Simulation summary

Crystal  Symmetry  Method  Average volume per atom [Å3/atom]
orthorhombic Ca₆Ag₂Zn  Fmmm  r2SCAN  31